Simulation summary

Ba3SrCa2Pd3Ag3 in C2
functional: PET-OMat-S (machine-learned potential)
E$_{form}$: -0.4 eV atom⁻¹

ordered Cs$_{0.25}$Rb$_{0.75}$ScS$_2$ in R3m, No. 160
functional: HSE
cell volume per atom: 25 Å³/atom

Na$_2$Li$_2$PbSb$_2$(0001) slab in R$\bar{3}$m, No. 166, d$_{slab}$ = 8.4 Å
functional: GGA-PBEsol
γ$_{surf}$: 0.2 J/m2

CuAl$_2$AsSe$_2$(100) slab in I$\bar{4}$m2, No. 119, d$_{slab}$ = 3.9 Å
functional: HSE
calculated direct band gap: 1.824 eV

ScTi$_5$Co$_6$(001) slab in Immm, No. 71, d$_{slab}$ = 18.9 Å
functional: r2SCAN+rVV10
remark: doubtful
calculated band gap: 0.0 eV

BaCeN$_2$ in P6$_3$/mmc, No. 194, neutral interstitial Cu atom (Cu$_{\mathrm{i}}$), 32-atom cell, μ$_i$ = μ$_i$(pure element)
functional: MACE-MPA-0 (machine-learned potential)
defect formation enthalpy ΔH$_f$: 2.4 eV

BaGa$_2$Al$_4$ in Cmmm, No. 65
functional: DFT-LDA
remark: doubtful
density of states N(E) averaged over approximately E$_F$ ± 0.2 eV: 0.340 states/eV per atom

Na$_2$ThP$_2$ in P$\bar{3}$m1, No. 164
functional: r2SCAN-L
calculated direct band gap: 1.868 eV

GaAlSeS in P3m1
functional: r2SCAN+D3(BJ)
cell volume per atom: 23 Å³/atom

Sc$_3$RhAl$_3$Sn$_2$(10$\bar{1}$0) slab in P$\bar{6}$2m, No. 189, d$_{slab}$ = 18.0 Å
functional: optB86b-vdW
remark: doubtful: it includes the strain energy of another functional's geometry
γ$_{surf}$: 1.2 J/m2

Ti$_2$SiN in P6$_3$/mmc, No. 194, neutral N on the Si site (N$_{\mathrm{Si}}$), calculated in a cell of 32 atoms
functional: r2SCAN+D3(BJ)-ATM
density of states N(E) averaged over approximately E$_F$ ± 0.4 eV: 0.416 states/eV per atom

CaAu$_2$Al in R$\bar{3}$m, No. 166, Mg-on-Ca substitution (Mg$_{\mathrm{Ca}}$), 1 of 8 replaced
functional: PET-MAD-S 1.6 (machine-learned potential)
substitutional energy: 1.3 eV

Zr5Sb3Se in P63/mcm, Bi substituting for Sb, 1 in 12
functional: r2SCAN+SOC
density of states N(E) averaged over approximately E$_F$ ± 0.4 eV: 0.559 states/eV per atom

CoIn$_2$, (101) thin film, thickness of about 8 Å, with substitution of the outermost Co by Ni
functional: r²SCAN
remark: doubtful: the cells may be in different spin or electronic states, so their differences needn't come from the stated change
density of states N(E) averaged over approximately E$_F$ ± 0.2 eV: 0.682 states/eV per atom

ZrMoN2 in R-3
functional: HSE
density of states N(E) averaged over approximately E$_F$ ± 0.4 eV: 0.227 states/eV per atom

CaMn$_2$Sb$_2$(11$\bar{2}$0) slab in P$\bar{3}$m1, No. 164, d$_{slab}$ = 4.2 Å
functional: GGA-PBEsol
remark: not the ground state
total magnetic moment per atom: 1.5 μ_B/atom